DFT results

Compound & Space group & Case & Functional & Remark & Result \\
\hline
tungstenite (WS$_2$) & P6$_3$/mmc & nitrogen–nitrogen defect pair (N$_{S}$–N$_{S}$), 2H polytype, at the measured lattice, charge 0, Cs symmetry, local vibrational mode: the 5th highest of 8, shared by the defect's N and N & r²SCAN & - & fraction of the mode's kinetic energy on the other of the two defect N atoms 0.63; fraction of the mode's kinetic energy on one of the two N atoms of the defect 0.31; vibration angle from the c-axis for the other defect N atom 85 deg \\
alpha-GaN & - & beryllium–iron defect pair (Be$_{i}$–Fe$_{Ga}$), charge +1, Cs symmetry, local vibrational mode: the 3rd highest of 7, in a phonon gap & r²SCAN & - & mode kinetic energy fraction on N at 1.64 Å from the defect Be atom (higher value of 2 such neighbors) 0.33; kinetic energy distribution (KED) fraction for the more weakly contributing of 2 N atoms located 1.64 Å from the defect Be 0.31; KE(defect Be)/KE(mode) 0.10; fraction of the mode's kinetic energy on one N atom 1.79 Å from the defect Be atom 0.04 \\
A-La$_2$O$_3$ & - & germanium–aluminum defect pair (Ge$_{La}$–Al$_{La}$), charge -1, C1 but nearly Cs symmetry, local vibrational mode: the 2nd highest of 4, mainly a stretch of O-Al & r²SCAN & - & fraction of the mode's kinetic energy on one O atom 1.79 Å from the defect Al atom 0.51; KE(defect Al)/KE(mode) 0.23; fraction of the mode's kinetic energy on one O atom 1.83 Å from the defect Al atom 0.14; fraction of the mode's kinetic energy on one O atom 1.77 Å from the defect Al atom 0.07; inclination to the c axis of the motion of the aluminum atom in the defect 81 deg \\
zinc-blende InP & - & sulfur–beryllium defect pair (S$_{P}$–Be$_{In}$), charge 0, C3v symmetry, local vibrational mode: the 4th highest of 6, in a phonon gap & r²SCAN & - & KE(defect Be)/KE(mode) 0.42; fraction of the mode's kinetic energy on a P atom 2.25 Å from the defect's Be atom (largest fraction among 3 such atoms) 0.12; squared amplitude of the normalized mass-weighted eigenvector on a P atom 2.25 Å from the defect Be, 2nd largest of 3 such values 0.10; kinetic energy fraction of the mode localised on the 3rd largest contributor of the 3 P neighbours at 2.25 Å from the defect Be 0.09; fraction of the mode's kinetic energy on one S atom 2.41 Å from the defect Be atom 0.05; angle between ⟨111⟩ and the displacement of the defect Be atom 2 deg \\
cubic GaP & - & hydrogen–nitrogen defect pair (H$_{i}$–N$_{P}$), charge +1, C3v symmetry, local vibrational mode: the 4th highest of 4 & r²SCAN & - & KE(defect N)/KE(mode) 0.64; KE(defect H)/KE(mode) 0.04; fraction of the mode's kinetic energy on a Ga atom 2.06 Å from the defect's N atom (largest fraction among 3 such atoms) 0.03; squared amplitude of the normalized mass-weighted eigenvector on a Ga atom 2.06 Å from the defect N, 2nd largest of 3 such values 0.03; kinetic energy fraction of the mode localised on the 3rd largest contributor of the 3 Ga neighbours at 2.06 Å from the defect N 0.03; angle between ⟨111⟩ and the displacement of the defect N atom 0 deg \\
cubic Y2O3 & Ia-3 & Al on Y's site next to N on O's site, charge +3, C1 symmetry, local vibrational mode: the 3rd highest of 6 & r²SCAN & - & fraction of the mode's kinetic energy on one O atom 1.77 Å from the defect Al atom 0.35; KE(defect Al)/KE(mode) 0.20; fraction of the mode's kinetic energy on one O atom 1.78 Å from the defect Al atom 0.18; fraction of the mode's kinetic energy on one O atom 1.76 Å from the defect Al atom 0.12; KE(defect N)/KE(mode) 0.07; fraction of the mode's kinetic energy on one O atom 1.48 Å from the defect N atom 0.03 \\
2H-AlN & - & yttrium–boron defect pair (Y$_{Al}$–B$_{Al}$), charge +1, Cs symmetry, local vibrational mode: the 2nd highest of 2 & r²SCAN & - & KE(defect B)/KE(mode) 0.56; mode kinetic energy fraction on N at 1.53 Å from the defect B atom (higher value of 2 such neighbors) 0.12; kinetic energy distribution (KED) fraction for the more weakly contributing of 2 N atoms located 1.53 Å from the defect B 0.11; fraction of the mode's kinetic energy on one N atom 1.46 Å from the defect B atom 0.03; inclination to the c axis of the motion of the boron atom in the defect 89 deg \\
bixbyite In$_2$O$_3$ & Ia$\bar{3}$ & fluorine at an interstitial site (F$_{i}$), charge -1, C3 symmetry, local vibrational mode: the highest of 2, mostly of atoms other than the defect's F, 2-fold degenerate & r²SCAN & may lie within the host's longitudinal optical band & KE(defect F)/KE(mode) 0.03 \\